First-principles data

compound & space group & case & theory & CBM depth below vacuum [eV] & experimental value \\
\hline
PbMgO2(100) slab & P4/nmm & 6.4 Å thick film & PBE & 3.39 & - \\
silicon(001) slab & C2/m & H-capped slab of thickness 4.7 Å & PBEsol & 3.48 & - \\
ordered Hg0.5Zn0.5S0.5Se0.5(11-20) slab & R3m & 4.1 Å thick film & r2SCAN & 3.84 & - \\
Ge2N2O(110) slab & Cmc21 & 4.9 Å thick film & PBEsol & 4.63 & - \\
yttrium niobate(100) slab & P21 & 5.1 Å thick film & HSE06@PBE & 3.40 & - \\
ZrGeTe4 & Cmc21 & nanosheet, 2 monolayers & vdW-DF2 & 4.33 & - \\
zinc-blende CdS & F-43m & (110) surface, 4.2 Å film & PBEsol & 3.99 & CdS (P63mc): electron affinity 4.5 eV (n-type) \\
GeSc2Te4(100) slab & I-4m2 & 5.8 Å thick film & HSE06 & 3.85 & - \\
vacancy-ordered double perovskite cesium tellurium chloride(111) slab & - & 12.1 Å thick film & PBEsol+D3 & 3.53 & - \\
TlAlPAs(11-20) slab & P3m1 & 6.2 Å thick film & HSE06+D3(BJ) & 4.53 & - \\
aluminum nitride & - & (0001) thin film, ≈15 Å thick, Al → In substitution at the outermost Al sites & PBE & 2.25 & - \\
ScInO3(11-20) slab & R3c & 5.4 Å thick film & vdW-DF & 4.47 & - \\